Task: estimate the r2SCAN molecular dynamics result for one impact of a neutral 50 eV Ar atom on Si₀.₅Ge₀.₅(100)-p(2×2) (clean, buckled dimers) (0° off-normal, 0 K slab, initial line of flight 0.68 Å from Ge (z = 4.4 Å) and 1.25 Å from Si (z = 5.8 Å), depth z positive into the slab from the outermost host atom) (remark: one trajectory, not a mean).
Answer: net potential-energy increase ΔE_p after 26.4 fs 6.32 eV, net potential-energy increase ΔE_p after 31 fs 10.65 eV, net potential-energy increase ΔE_p after 38.5 fs 32.65 eV, net potential-energy increase ΔE_p after 75.8 fs 16.42 eV, net potential-energy increase ΔE_p after 206.8 fs 20.39 eV and net potential-energy increase ΔE_p after 332.8 fs 20.22 eV

Q: What does harmonic transition-state theory on rev-vdW-DF2 give for the reaction ScCp2Cl* → Sc(cyclo[CCHCHCHCH])CpCl* + H* on Al/Sc-terminated Al3Sc(111) (remark: this method missed its lab check on barriers; an adsorbate's ring lies on the surface, and has nearly left its metal)?
A: The log10 of the site-normalized backward rate constant in s⁻¹ at unit coverages, 300 °C is -0.1.

Task: estimate the RPBE on r2SCAN geometries result for interstitial Zn in RhSi (space group Pnma) (remark: not checked against measurements).
Answer: Zn defect formation energy (reference: elemental bulk Zn) 2.51 eV

Task: estimate the ωB97M-V//ωB97X-D3(BJ) result for the gas-phase dissociation As(SMe)3 → As(SMe)2 + SMe (remark: not checked against measurements).
Answer: bond strength (BDE, 0 K) 2.43 eV

Q: What does r2SCAN+rVV10 give for a neutral N atom on Si's site in clean Si(001)-(2×1) with a top layer of P (cell cross-section 2.36 nm² parallel to the surface) (remark: this method missed its lab check; includes a rearrangement of the surface)?
A: The segregation energy from layer 9 to layer 3 (beneath a dimer row), negative if favorable is -0.95 eV, the ΔE_seg (L9 → L4, trough site between dimer rows), <0 favourable is 0.32 eV, the segregation energy to the 4th atomic layer from the 9th, under a dimer row (negative = energetically favored) is -0.44 eV and the layer-9-to-layer-6 segregation energy, negative values favour segregation is 0.04 eV.

Q: What does HISS give for H_i near the interfaces of the ZrO₂/SiO₂/Si(001) stack (depth 0.4 Å in the amorphous ZrO₂, from interface 2 (the first interface between SiO₂ and ZrO₂), 1 O neighbours in charge state +1, 2 Zr in charge state -1) (remark: one site in one model; one charge is only metastable; includes a wider rearrangement of the stack; the H stays a proton, with its electrons on the stack's own atoms; the same calculation in HSE06 missed its lab check)?
A: The trap energy E_T − E_V for the +1/0 transition, referenced to the Si valence band is 1.96 eV.

Task: estimate the DD-RSH-CAM result for the palladium interstitial in ordered Ga₀.₁₂₅Al₀.₈₇₅N (space group Cm) (ordered alloy) (remark: a lower state may be missing; a charge may not be stable; a further charge may be stable; this method missed its lab check).
Answer: highest thermodynamically stable charge state 4 e

Q: What does DFT (PBEsol) give for the band of the symmetric N-H stretch of hydrogen-bonded NH2 bonded to Si (one mode per cell) at the reacting site after the step N-H* + SiMe3(NMe2) → N-SiMe3* + HNMe2 on amorphous Si₃N₄ at surface coverages of 4.3 nm⁻² for NH₂ and 4.3 nm⁻² for NH (cell covering 1.2 square nanometres) (remark: not checked against measurements; one small patch, and a learned potential made the glass; the product may have lower forms)?
A: The infrared intensity per cell for polarization perpendicular to the surface is 1.8 km/mol.